* a-TiO2 slab with 4.1 surface OH per nm², reaction O-H* + MoCl5 → O-MoCl4* + HCl at a full inhibitor layer of aniline (bound by aniline + OH* → C6H6N* + H2O; 2.7 per nm²), 1.46 nm² supercell, gas pressure 10 Pa: transition-state theory on rev-vdW-DF2//r²SCAN+rVV10 (remark: not checked against measurements; from a constrained structure, not a true saddle; its electronic state is in doubt; one patch of a glass that a learned potential made; the products lie above the transition state; with estimated vibrations) log10 of the net rate per site in s⁻¹, ignoring competing reactions (250 °C) -0.8, log10 of the net rate per site in s⁻¹, ignoring competing reactions (400 °C) -1.0, log10 of the net rate per site in s⁻¹, ignoring competing reactions (550 °C) -1.1
* bare (0001) face of ruthenium, reaction Ti(NMe2)4 → C8H23N4Ti* + H* (by C-H scission; Ti(NMe2)4 = tetrakis(dimethylamido)titanium) at a full inhibitor layer of (dimethylamino)trimethylsilane (bound by SiMe3(NMe2) → SiC5H14N* + ½ H2; 1.9 per nm²), less one molecule per cell,, 1.57 nm² supercell, gas pressure 10 Pa: transition-state theory on r²SCAN+rVV10 (remark: not checked against measurements; an unconfirmed saddle; the inhibitors move aside, over an unknown barrier; with estimated vibrations) log10 of the net rate per site in s⁻¹, ignoring competing reactions (150 °C) 4.2, log10 of the net rate per site in s⁻¹, ignoring competing reactions (250 °C) 4.2, log10 of the net rate per site in s⁻¹, ignoring competing reactions (350 °C) 4.1